First-principles data

| crystal | space group | case | method | surface energy [J/m²] |
|---|---|---|---|---|
| Ni2CuSn | Cmcm | (001) surface, 4.3 Å film | MACE-MPA-0 (machine-learned potential) | 1.1 |